ωB97M-V//ωB97X-D3(BJ) predicts that the gas-phase protolysis Ti(OH)3F + H2O → Ti(OH)4 + HF has a Eckart tunneling factor at the highest transition state (100 °C) of 1, a Eckart tunneling factor at the highest transition state (200 °C) of 1, a Eckart tunneling factor at the highest transition state (300 °C) of 1 and a Eckart tunneling factor at the highest transition state (400 °C) of 1.
ωB97M-V//ωB97X-D3(BJ) gives the gas-phase oxidative addition Rh(EtCp)(CO) + CH4 → RhH(EtCp)(CH3)(CO) a Eckart tunneling factor at the highest transition state (100 °C) of 1, a Eckart tunneling factor at the highest transition state (200 °C) of 1, a Eckart tunneling factor at the highest transition state (300 °C) of 1 and a Eckart tunneling factor at the highest transition state (400 °C) of 1.
ωB97M-V//ωB97X-D3(BJ) predicts that the gas-phase protolysis MoHCp(CO)3 + HI → MoHI(CO)3 + CpH has a Eckart tunneling factor at the highest transition state (100 °C) of 1, a Eckart tunneling factor at the highest transition state (200 °C) of 1, a Eckart tunneling factor at the highest transition state (300 °C) of 1 and a Eckart tunneling factor at the highest transition state (400 °C) of 1.
ωB97M-V//ωB97X-D3(BJ) (ωB97X-V for some structures) predicts that gas-phase ligand exchange between MoF5 and SiH(CH3)3 to form MoHF4 and SiF(CH3)3 has a Eckart tunneling factor at the highest transition state (100 °C) of 1, a Eckart tunneling factor at the highest transition state (200 °C) of 1, a Eckart tunneling factor at the highest transition state (300 °C) of 1 and a Eckart tunneling factor at the highest transition state (400 °C) of 1.
ωB97M-V//ωB97X-D3(BJ) predicts that MoClF3 + HF → MoF4 + HCl (gas-phase protonolysis) has a Eckart tunneling factor at the highest transition state (100 °C) of 1, a Eckart tunneling factor at the highest transition state (200 °C) of 1, a Eckart tunneling factor at the highest transition state (300 °C) of 1 and a Eckart tunneling factor at the highest transition state (400 °C) of 1.
ωB97M-V//ωB97X-D3(BJ) predicts that the homogeneous gas-phase reaction of the Mo(N(CH3)2)4 precursor with Si2H6 (silylated product Mo(N(CH3)2)3(SiH3), byproduct SiH3N(CH3)2) has a Eckart tunneling factor at the highest transition state (100 °C, singlet path) of 1, a Eckart tunneling factor at the highest transition state (200 °C, singlet path) of 1, a Eckart tunneling factor at the highest transition state (300 °C, singlet path) of 1 and a Eckart tunneling factor at the highest transition state (400 °C, singlet path) of 1.
ωB97M-V//ωB97X-D3(BJ) predicts that gas-phase ligand exchange between GaF3 and SiCl(CH3)3 to form GaClF2 and SiF(CH3)3 has a Eckart tunneling factor at the highest transition state (100 °C) of 1, a Eckart tunneling factor at the highest transition state (200 °C) of 1, a Eckart tunneling factor at the highest transition state (300 °C) of 1 and a Eckart tunneling factor at the highest transition state (400 °C) of 1.
ωB97M-V//ωB97X-D3(BJ) gives the gas-phase abstraction TiCpCl3 + SiCl3 → TiCpCl2 + SiCl4 a Eckart tunneling factor at the highest transition state (100 °C) of 1, a Eckart tunneling factor at the highest transition state (200 °C) of 1, a Eckart tunneling factor at the highest transition state (300 °C) of 1 and a Eckart tunneling factor at the highest transition state (400 °C) of 1.
ωB97M-V//ωB97X-D3(BJ) predicts that the homogeneous gas reaction Nb(CH3)3Cl2 + OH → Nb(CH2)(CH3)2Cl2 + H2O (abstraction route) has a Eckart tunneling factor at the highest transition state (100 °C) of 1, a Eckart tunneling factor at the highest transition state (200 °C) of 1, a Eckart tunneling factor at the highest transition state (300 °C) of 1 and a Eckart tunneling factor at the highest transition state (400 °C) of 1.
ωB97M-V//ωB97X-D3(BJ) predicts that TaClI4 + HCl → TaCl2I3 + HI (gas-phase protonolysis) has a Eckart tunneling factor at the highest transition state (100 °C) of 1.3, a Eckart tunneling factor at the highest transition state (200 °C) of 1.2, a Eckart tunneling factor at the highest transition state (300 °C) of 1.1 and a Eckart tunneling factor at the highest transition state (400 °C) of 1.1.
ωB97M-V//ωB97X-D3(BJ) predicts that the homogeneous gas reaction MoO2Cl2 + GeH3 → MoO2Cl + GeH3Cl (abstraction route) has a Eckart tunneling factor at the highest transition state (100 °C) of 1, a Eckart tunneling factor at the highest transition state (200 °C) of 1, a Eckart tunneling factor at the highest transition state (300 °C) of 1 and a Eckart tunneling factor at the highest transition state (400 °C) of 1.
ωB97M-V//ωB97X-D3(BJ) predicts that the protolytic cleavage of a ligand from NbCl5 by CH3C(O)OH yielding Nb(CH3C(O)O)Cl4 and HCl in the gas phase has a Eckart tunneling factor at the highest transition state (100 °C) of 1, a Eckart tunneling factor at the highest transition state (200 °C) of 1, a Eckart tunneling factor at the highest transition state (300 °C) of 1 and a Eckart tunneling factor at the highest transition state (400 °C) of 1.
ωB97M-V//ωB97X-D3(BJ) predicts that gas-phase CH4 activation by Co(CH2CHCH2)(CO)2 through oxidative addition to yield CoH(CH2CHCH2)(CH3)(CO)2 has a Eckart tunneling factor at the highest transition state (100 °C) of 1.3, a Eckart tunneling factor at the highest transition state (200 °C) of 1.2, a Eckart tunneling factor at the highest transition state (300 °C) of 1.1 and a Eckart tunneling factor at the highest transition state (400 °C) of 1.1.
ωB97M-V//ωB97X-D3(BJ) predicts that the gas-phase protolysis TaF5 + HBr → TaBrF4 + HF has a Eckart tunneling factor at the highest transition state (100 °C) of 1, a Eckart tunneling factor at the highest transition state (200 °C) of 1, a Eckart tunneling factor at the highest transition state (300 °C) of 1 and a Eckart tunneling factor at the highest transition state (400 °C) of 1.
ωB97M-V//ωB97X-D3(BJ) gives gas-phase ligand exchange between IrCl(CO)3 and SiH2I2 to form IrI(CO)3 and SiH2ClI a Eckart tunneling factor at the highest transition state (100 °C) of 1, a Eckart tunneling factor at the highest transition state (200 °C) of 1, a Eckart tunneling factor at the highest transition state (300 °C) of 1 and a Eckart tunneling factor at the highest transition state (400 °C) of 1.
ωB97M-V//ωB97X-D3(BJ) predicts that TiClI3 + HCl → TiCl2I2 + HI (gas-phase protonolysis) has a Eckart tunneling factor at the highest transition state (100 °C) of 1.3, a Eckart tunneling factor at the highest transition state (200 °C) of 1.2, a Eckart tunneling factor at the highest transition state (300 °C) of 1.1 and a Eckart tunneling factor at the highest transition state (400 °C) of 1.1.
ωB97M-V//ωB97X-D3(BJ) predicts that the protolytic cleavage of a ligand from Al(CH3)2Cl by (CH3)3CNH2 yielding Al((CH3)3CNH)(CH3)Cl and CH4 in the gas phase has a Eckart tunneling factor at the highest transition state (100 °C) of 3.3, a Eckart tunneling factor at the highest transition state (200 °C) of 2.1, a Eckart tunneling factor at the highest transition state (300 °C) of 1.7 and a Eckart tunneling factor at the highest transition state (400 °C) of 1.5.
ωB97M-V//ωB97X-D3(BJ) gives the gas-phase protolysis Ru(C2H5)Cp(CO)2 + H2O2 → Ru(OOH)Cp(CO)2 + C2H6 a Eckart tunneling factor at the highest transition state (100 °C) of 3.3, a Eckart tunneling factor at the highest transition state (200 °C) of 2, a Eckart tunneling factor at the highest transition state (300 °C) of 1.6 and a Eckart tunneling factor at the highest transition state (400 °C) of 1.4.
ωB97M-V//ωB97X-D3(BJ) gives Nb(OH)2F3 + H2O → Nb(OH)3F2 + HF (gas-phase protonolysis) a Eckart tunneling factor at the highest transition state (100 °C) of 1, a Eckart tunneling factor at the highest transition state (200 °C) of 1, a Eckart tunneling factor at the highest transition state (300 °C) of 1 and a Eckart tunneling factor at the highest transition state (400 °C) of 1.
ωB97M-V//ωB97X-D3(BJ) gives the gas-phase protolysis Mo(CH2CHCH2)Cp(CO)2 + H2O2 → Mo(OOH)Cp(CO)2 + CH3CHCH2 a Eckart tunneling factor at the highest transition state (100 °C) of 2.8, a Eckart tunneling factor at the highest transition state (200 °C) of 1.8, a Eckart tunneling factor at the highest transition state (300 °C) of 1.5 and a Eckart tunneling factor at the highest transition state (400 °C) of 1.3.
ωB97M-V//ωB97X-D3(BJ) gives the gas-phase protolysis Pt(CH3)3Cp + HI → Pt(CH3)2CpI + CH4 a Eckart tunneling factor at the highest transition state (100 °C) of 1.7, a Eckart tunneling factor at the highest transition state (200 °C) of 1.4, a Eckart tunneling factor at the highest transition state (300 °C) of 1.2 and a Eckart tunneling factor at the highest transition state (400 °C) of 1.2.
ωB97M-V//ωB97X-D3(BJ) gives the protolytic cleavage of a ligand from ReCl5 by HN(CH3)2 yielding Re(N(CH3)2)Cl4 and HCl in the gas phase a Eckart tunneling factor at the highest transition state (100 °C) of 1.7, a Eckart tunneling factor at the highest transition state (200 °C) of 1.4, a Eckart tunneling factor at the highest transition state (300 °C) of 1.3 and a Eckart tunneling factor at the highest transition state (400 °C) of 1.2.
ωB97M-V//ωB97X-D3(BJ) predicts that the gas-phase abstraction SiH(N(CH3)2)3 + H → SiH(N(CH2)(CH3))(N(CH3)2)2 + H2 has a Eckart tunneling factor at the highest transition state (100 °C) of 2.2, a Eckart tunneling factor at the highest transition state (200 °C) of 1.6, a Eckart tunneling factor at the highest transition state (300 °C) of 1.4 and a Eckart tunneling factor at the highest transition state (400 °C) of 1.3.
ωB97M-V//ωB97X-D3(BJ) gives the protolytic cleavage of a ligand from Al(CH3)2Cl by (CH3)2NNH2 yielding Al(CH3N(CH3)NH)(CH3)Cl and CH4 in the gas phase a Eckart tunneling factor at the highest transition state (100 °C) of 2.9, a Eckart tunneling factor at the highest transition state (200 °C) of 2, a Eckart tunneling factor at the highest transition state (300 °C) of 1.6 and a Eckart tunneling factor at the highest transition state (400 °C) of 1.4.